Calculated properties

| Formula | Symmetry | Functional | Result |
|---|---|---|---|
| Fe<sub>5</sub>Ni | Cmmm | r2SCAN meta-GGA | intermediate-to-maximum principal plasma frequency ratio 0.95; flat-surface solar absorptance 36 %; luminous transmittance in daylight (10 nm film) 24 %; −ε<sub>1</sub>/ε<sub>2</sub> at 633 nm 0.23; reflectivity at 633 nm 57 %; difference in reflectivity between polarization directions at a wavelength of 633 nm 3 points |
| HoNiO3 | Pnma | r2SCAN meta-GGA | ⟨ε<sub>2</sub>^inter⟩ (λ = 800–2500 nm) 6.0; volume-normalized absorption cross-section of a small spherical particle in water, averaged over λ = 700–1350 nm 13.03 μm² per μm³; volume-normalized absorption cross-section of a small spherical particle in water, averaged over λ = 400–700 nm 16.8 μm² per μm³ |